{"formula": "the aqueous oxidation of the Ge-Si bond of Ge(SiH3)3-SiH3 (a cluster model of SiGe) by HO2⁻", "case": "3 further explicit waters, etchant at 1 mol/L, multistep oxidation", "xc": "ωB97M-V/SMD//B3LYP-D4", "remark": "this method missed its lab check; the vibrations don't confirm a saddle; a lower path may exist; ωB97M-V's barriers for Ge and SiGe are far above those from measured etch rates", "gas-phase electronic part of the Gibbs energy barrier at 25 °C [kJ/mol]": -87.9, "continuum solvation part of the Gibbs energy barrier at 25 °C [kJ/mol]": 63.1, "zero-point part of the Gibbs energy barrier at 25 °C [kJ/mol]": 6.5, "thermal enthalpy part of the Gibbs energy barrier at 25 °C [kJ/mol]": 0.4, "entropic (-TΔS) part of the Gibbs energy barrier at 25 °C [kJ/mol]": 51.8}
{"formula": "0.5 ML O(3-fold hollow)/Mo(110)-(2×1)", "case": "C atom (bonded to H, N and 2 C; one of 2 alike) of intact adsorbed SiH3(NiPr2), coverage 0.89 per nm²", "xc": "r2SCAN on r2SCAN+rVV10 geometries", "remark": "at best metastable, as a reacted form is lower", "Bader charge of C (ground state) [e]": 0.37, "range of the initial-state C 1s shifts over the like atoms (highest less lowest) [eV]": 0.06}
{"formula": "a-InGaZnO (In:Ga:Zn = 10:1:1)", "case": "O atom (bonded to 4 In at 2.11 to 2.35 Å) (the higher in coupling of 2 such), defect-free, quenched sample 4", "xc": "HSE06 on r2SCAN geometries", "remark": "such values missed their lab check; a learned potential made the glass", "quadrupole coupling C_Q of ¹⁷O [MHz]": 3.69}
{"formula": "ZnInGaO4", "sg": "R3m", "case": "Sn on Zn's site, ordered model, charge +2, no free-carrier scattering, 1e20 defects/cm³, 300 K, relaxation-time approximation", "xc": "HSE06 (partly with r2SCAN force constants) + T-matrix and Boltzmann transport", "remark": "the same calculation in r2SCAN missed its lab check on dopants that give free carriers; the defect's scattering is probably a little low; the real, disordered material conducts heat much less well", "phonon frequency (below which 50% of the heat is carried) [THz]": 1.6, "phonon mean free path (below which 50% of the heat is carried) [nm]": 230}
{"formula": "single gas-phase pair of neutral V and Hf atoms", "case": "lowest electronic state found, relative to the separate atoms", "xc": "scalar-relativistic CCSD(T)", "remark": "not checked against measurements; lacks spin-orbit coupling, which matters here", "interaction energy (1 Å apart) [eV]": 123.4, "interaction energy (1.1 Å apart) [eV]": 74.82, "interaction energy (1.2 Å apart) [eV]": 44.75, "interaction energy (1.3 Å apart) [eV]": 26.09, "interaction energy (1.4 Å apart) [eV]": 14.59}
{"formula": "cleavage of the Si–O bond by aqueous HF2⁻ in the Si(OH)3-OSi(OH)F2 cluster model of SiO2", "case": "3 further explicit waters, etchant at 1 mol/L, associative path", "xc": "r2SCAN-D4/SMD//B3LYP-D4", "remark": "this method missed its lab check", "Gibbs energy barrier at 25 °C (largest rise from the reactants or any minimum reached first) [kJ/mol]": 38.2, "log10 of the Eyring rate per bond in s⁻¹ (25 °C, 1 mol/L of etchant)": 6.1}
{"formula": "quartz (silica)", "sg": "P3_221, No. 154", "case": "B incorporated on the Si sublattice complexed with C incorporated on the O sublattice, charge 0, spin 1/2, about C1 symmetry, nucleus: O with 2 Si at 1.61 to 1.62 Å, 2.79 Å from the atom with the most spin", "xc": "HSE06", "net p spin on the atom (in its PAW sphere) [electrons]": 0.010}
{"formula": "regular O atom (as a self-trapping site) near the interface of amorphous HfO2 on amorphous In3GaZn2O8", "case": "5.3 Å into the amorphous HfO2 from interface 2, at a site bonded to 2 Hf", "xc": "HSE06", "remark": "one site in one model; shallow levels aren't counted; the carrier is trapped on other atoms nearby", "stable charge with the Fermi level at the VBM of amorphous In3GaZn2O8 [e]": 1, "stable charge with the Fermi level at the CBM of amorphous In3GaZn2O8 [e]": 0.00}
{"formula": "bare Ru(0001) surface", "case": "bis(diethylamino)silane adsorbed, 1.57 nm² cell", "xc": "RPBE//r2SCAN+rVV10", "remark": "not checked against measurements", "molecular adsorption energy (negative if bound) [eV]": 0.80}
{"formula": "clean m-ZrO2(-111)", "case": "surface Zr atom (bonded to 6 O, and to 2 F of the adsorbate; 0.4 Å below the adsorbate-free surface's top heavy atom) beside reacted XeF2 (split into Xe (on Zr) and 2 × F (on Zr)), coverage 0.75 per nm²", "xc": "r2SCAN on r2SCAN+rVV10 geometries", "remark": "other products may be lower", "Bader charge of Zr (ground state) [e]": 2.69, "Bader charge of Zr (with the core hole, counting its charge) [e]": 2.76}
{"formula": "reaction in water of the OH⁻ anion with the silicon nitride model compound Si(NHSiH3)2F-NHSiH3 to break the Si–N bond", "case": "3 further explicit waters, etchant at 1 mol/L, associative path", "xc": "DLPNO-CCSD(T)/CBS//B3LYP-D4 plus ωB97M-V/SMD solvation", "remark": "this method missed its lab check; the change with temperature is unreliable; ωB97M-V's Si-N barriers are far below those from measured etch rates", "log10 of the Eyring rate per bond in s⁻¹ (80 °C, 1 mol/L of etchant)": 2.6}
{"formula": "Si(100)-(2×1) with two H per dimer, one on each dimer atom", "case": "reaction Si-H* + MoOCl4 → Si-Cl* + MoHOCl3, 1.18 nm² cell", "xc": "rev-vdW-DF2//r2SCAN+rVV10", "remark": "not checked against measurements", "reaction energy (from the separated reactants to the adsorbed products) [eV]": -0.49, "reaction energy (from the separated reactants to the separated products) [eV]": -0.20, "desorption energy of the gaseous product [eV]": 0.29}